Simulation summary

monoclinic FeNa$_3$B$_4$O$_9$ in P2$_1$/m, No. 11
functional: r2SCAN+U
closest B–O contact distance: 1.37 angstrom
closest Fe–O contact distance: 1.86 angstrom
closest Na–O contact distance: 2.19 angstrom